{"formula": "monoclinic HfO2", "case": "C_O–Ca_Hf pair, charge 0, spin 1, on the O site with 3 Hf at a mean 2.08 Å, about C1 symmetry, nucleus: O with 4 Hf at 2.10 to 2.28 Å, 2.57 Å from the atom with the most spin", "xc": "r2SCAN on HSE06 geometries", "nuclear quadrupole coupling constant of ¹⁷O [MHz]": -1.05, "atomic spin population (Voronoi partitioning) [electrons]": 0.045}
{"formula": "α-quartz SiO2", "sg": "P3_221, No. 154", "case": "Os_Si, charge +2, spin 1, about C2 symmetry, nucleus: O with 2 Si at 1.59 to 1.64 Å, 3.52 Å from the atom with the most spin, mean of 2 alike", "xc": "r2SCAN on HSE06 geometries", "remark": "the ground state is unsure", "nuclear quadrupole coupling constant of ¹⁷O [MHz]": -4.96, "atomic spin population (Voronoi partitioning) [electrons]": 0.004}
{"formula": "α-Al2O3", "sg": "R-3c, No. 167", "case": "Rh_Al, charge -1, spin 1/2, about C1 symmetry, nucleus: O with 3 Al at 1.81 to 1.94 Å and 1 Rh at 2.03 Å, 2.03 Å from the atom with the most spin, mean of 2 alike", "xc": "r2SCAN on HSE06 geometries", "nuclear quadrupole coupling constant of ¹⁷O [MHz]": 2.68, "atomic spin population (Voronoi partitioning) [electrons]": 0.006}
{"formula": "monoclinic ZrO2", "sg": "P2_1/c, No. 14", "case": "La_Zr–Nb_Zr pair, charge -1, spin 1/2, about C1 symmetry, nucleus: O with 3 Zr at 2.08 to 2.35 Å, 1 Nb at 2.25 Å and 1 O at 2.39 Å, 2.25 Å from the atom with the most spin", "xc": "PBEsol on HSE06 geometries", "remark": "the sign means little, as η is near 1", "nuclear quadrupole coupling constant of ¹⁷O [MHz]": -1.36}